formula & system & functional & result \\
\hline
first transition state in the aqueous oxidation of the Si-Sn bond of SiH3-SnH3 (a cluster model of SiGeSn) by H2O2 & 3 further explicit waters, etchant at 1 mol/L, multistep oxidation; at this point: Si-O forms, Si-Sn breaks and H transfer & ωB97M-V/SMD//B3LYP-D4 & Wiberg bond index of the Si–Sn bond to the leaving group 0.40; intrinsic atomic orbital (IAO) charge on the Si center 0.84 e; IAO charge on the leaving Sn -0.01 e; Wiberg index of the developing Si···O bond 0.50 \\
first intermediate in the aqueous oxidation of the Si-Sn bond of Si(OH)3-SnH3 (a cluster model of SiGeSn) by H2O2 & 3 further explicit waters, etchant at 1 mol/L, multistep oxidation; at this point: adduct & ωB97M-V/SMD//B3LYP-D4 & Wiberg bond index of the Si–Sn bond to the leaving group 0.87; intrinsic atomic orbital (IAO) charge on the Si center 1.47 e; IAO charge on the leaving Sn 0.41 e \\